Simulation summary

| compound | space group | case | functional | remark | result |
|---|---|---|---|---|---|
| clean W(110) | - | surface W atom (bonded to 10 W, and to 2 C and Ru of the adsorbate; level with the adsorbate-free surface's top heavy atom) beside reacted tricarbonyl(2,3-dimethylbutadiene)ruthenium (split into C8H10O2Ru (on W) and CO (on W)), adsorption density 0.88 nm⁻² | r2SCAN on r2SCAN+rVV10 geometries | other products may be lower | Bader charge of W (ground state) 0.47 e; Bader charge of W (with the core hole, counting its charge) -0.13 e |
| Cl-covered Si(110) | - | neutral As atom on Si's site, 1.25 nm² cell | r2SCAN+rVV10 | this method missed its lab check; includes the strain of a crowded layer | segregation energy from the sixth atomic layer to the top atomic layer (negative if favourable) 0.34 eV; segregation energy from the sixth atomic layer to the second atomic layer (negative if favourable) 0.04 eV; segregation energy from the sixth atomic layer to the third atomic layer (negative if favourable) 0.05 eV; segregation energy from the sixth atomic layer to the fourth atomic layer (negative if favourable) 0.00 eV; segregation energy from the sixth atomic layer to the top atomic layer, with that site's Cl gone to the gas as ½ Cl2 (negative if favourable) 0.23 eV |
| gaseous TaPhF4 | - | name: tetrafluoro(phenyl)tantalum | ωB97M-V without VV10//ωB97X-D3(BJ) | - | dipole moment 2.94 D |
| Au2PbP2 | Cmcm | relaxed using the r2SCAN functional, a the shortest axis and b the longest | PBEsol + Boltzmann transport with a constant mean free path | the same calculation in r2SCAN missed its lab check | apparent carrier density from the size of the mean Hall coefficient at 295 K 4.88 ×10²² cm⁻³; Hall mobility at 295 K per nm of mean free path 0.802 cm²/(V s) |
| O-site vacancy in 1:1 In:Ga amorphous oxide (cation atomic ratio) | - | site-averaged value | HSE06 (relaxed in HSE06) | a learned potential made the glass; probably too shallow; leaves out levels buried in the valence band, so may be too shallow; some of its traps are shallow in r2SCAN, and may ionise in a larger cell | filled Kohn-Sham defect level relative to the conduction band minimum (charge 0) -1.53 eV |
| 2H-WS2 | P63/mmc | C on S's site next to interstitial H, 2H polytype, at the measured lattice, charge -1 | r2SCAN | - | Bader charge of S (mean over 4 atoms 4.5 Å from the defect's centre) -0.71 e |
| otherwise H-terminated Si(001)-(2×1) | - | reaction Si2H5* → SiH* + SiH4(g) (elimination from an adsorbed fragment; the group's SiH3 leaves with one of its own H atoms) at the two atoms of one dimer (Ge-Si2H5 and Ge-H), surface supercell of 2.36 nm² | transition-state theory on HSE06-D3(BJ)//r2SCAN+rVV10 | not checked against measurements; the products lie above the transition state | log10 of the rate constant of crossing the barrier in s⁻¹ (from the start of the path, 400 °C) -0.2; log10 of the rate constant of crossing the barrier in s⁻¹ (from the start of the path, 600 °C) 3.0; log10 of the rate constant of crossing the barrier in s⁻¹ (from the start of the path, 800 °C) 5.0; log10 of the rate constant of crossing the barrier in s⁻¹ (from the start of the path, 1000 °C) 6.4 |
| Si(100)-(2×1), with one H on each dimer atom | - | reaction Si-H* + Si3H8 → Si-SiH(SiH3)2* + H2, 1.18 nm² cell, gas at 10 Pa | transition-state theory on rev-vdW-DF2//r2SCAN+rVV10 | this method missed its lab check on sticking probabilities; with estimated vibrations | log10 of the rate constant of the reaction from the adsorbed state in s⁻¹ (250 °C) -7.5 |